- amorphous SiO2 with 4.1 OH per nm², band of the O-H stretch of hydrogen-bonded OH bonded to Si (the lower in wavenumber of 2 such; one mode per cell) at the reacting site before the step O-H* + O-Si(nPr)Cl2* → (O)2Si(nPr)Cl* + HCl (earlier: Si(nPr)Cl3 binds at O-H and loses Cl as HCl), 1.5 nm² cell: r2SCAN+rVV10 (remark: such values missed their lab check in r2SCAN+rVV10; one small patch, and a learned potential made the glass; rough for a hydrogen-bonded group) anharmonic frequency (Morse estimate) 3238 cm^-1
- hydroxyl-covered (0001) face of alpha-Al$_{2}$O$_{3}$ with 15.3 bridged OH groups/nm², band of the O-H stretch of weakly hydrogen-bonded OH bonded to two Al (the higher in wavenumber of 2 such; one mode per cell) at the reacting site after the step O-SiMe3* + Al2Me6 → O-Al2Me5* + SiMe4 (earlier: SiMe3(NMe2) binds at O-H and loses NMe2 as HNMe2), in-plane cell area of 1.4 nm²: r2SCAN+rVV10 (remark: such values missed their lab check in r2SCAN+rVV10; the product may have lower forms; rough for a hydrogen-bonded group) anharmonic frequency (Morse estimate) 3673 cm^-1
- amorphous HfO$_{2}$ surface with 6.7 OH groups per nm², band of the O-H stretch of hydrogen-bonded OH bonded to two Hf (one mode per cell) at the reacting site after the step O-H* + SiMe3(NMe2) → O-SiMe3* + HNMe2, in-plane cell area of 1.2 nm²: r2SCAN+rVV10 (remark: such values missed their lab check in r2SCAN+rVV10; one small patch, and a learned potential made the glass; the product may have lower forms; rough for a hydrogen-bonded group) anharmonic frequency (Morse estimate) 3221 cm^-1